DFT results

Calculations on a neutral manganese vacancy defect in Zr2Mn2CGe2 (I4/mmm, No. 139) (35-atom supercell, referenced to the pure elements) with PBEsol yield a defect formation enthalpy ΔHf of 1.88 eV.

With LDA, we obtain for substitutional antimony on the tin site in tetragonal TiSnO3 (sublattice concentration 1/8) (remark: doubtful) a net spin magnetisation per cell of 0.000 Bohr magnetons and a maximum site-projected spin moment of 0.000 Bohr magnetons.

With TM, we obtain for substitutional boron on the silicon site in beta-Y2Si2O7 (C2/m, No. 12) (sublattice concentration 1/6) a calculated largest spacing between adjacent energy levels near the Fermi level of 3.604 eV and a calculated E_gap (HOMO-LUMO) of 0.689 eV.

Calculations on RhFe2Cr (I4/mmm, No. 139) with PET-OMat-S (machine-learned potential) yield a K0 of 147 GPa.

With HSE06, we obtain for the (11-20) surface of SrCaAu2Zn2 (P-3m1) (11.3 Å film) (remark: doubtful: it includes the strain energy of another functional's geometry) an E_surf of 0.78 J m-2.

With PBEsol, we obtain for the (010) surface of Sc2RuGeSi (C2/m) (6.1 Å film) a work function φ of 4.05 eV.

With HSE06, we obtain for a neutral C vacancy (next to 1 Ge and 3 Sn) in SnGe3C2 (P3m1) (24-atom cell) a density of states within about 0.4 eV of the Fermi energy of 0.198 states/eV per atom.

With r2SCAN+D3(BJ), we obtain for Bi2ScSbTe6 (Pm, No. 6) a calculated smallest valence-to-conduction band gap at the same k-point of 1.000 eV.